Calculated properties

HSE06+D3(BJ) run on InGaO3 (Cmc21) finished: maximum phonon frequency at Γ (simulation cell) = 742.5 cm⁻¹
HSE06 run on I₄KPbTl (Cm, no. 8) finished: maximum phonon frequency at Γ (simulation cell) = 99.39 cm⁻¹, energy of mixing ΔE_mix (reference states: Tl₂PbI₄ and K₂PbI₄, both in space group C2/m) = -0.147 meV atom⁻¹
Hartree-Fock run on K2Na2OSe (P4mm) finished: maximum phonon frequency at Γ (simulation cell) = 286.0 cm⁻¹
PBEsol run on Mg₃S₂Se (Cmcm, no. 63) finished: maximum phonon frequency at Γ (simulation cell) = 396.9 cm⁻¹, energy of mixing ΔE_mix (reference states: MgSe and MgS, both in space group P63/mmc) = 9.387 meV atom⁻¹
PET-OMat-S (machine-learned potential) run on CoMn (Pm-3m) finished: maximum phonon frequency at Γ (simulation cell) = 296.9 cm⁻¹
revPBE0 run on Cd4ZnHgSe6 (P1) finished: maximum phonon frequency at Γ (simulation cell) = 189.7 cm⁻¹, energy of mixing ΔE_mix (reference states: Cd₂HgSe₃ and Cd₂ZnSe₃, both in space group Cc) = 2.908 meV atom⁻¹
r2SCAN run on AlAsGa₂S₂Se (Cm, no. 8) finished: maximum phonon frequency at Γ (simulation cell) = 433.4 cm⁻¹, energy of mixing ΔE_mix (reference states: Ga₂AlAsSe₃ and Ga₂AlAsS₃, both in space group Cm) = 11.41 meV atom⁻¹
r2SCAN run on CaBrF (calcium bromide fluoride) (F4̄3m, no. 216) finished: maximum phonon frequency at Γ (simulation cell) = 241.9 cm⁻¹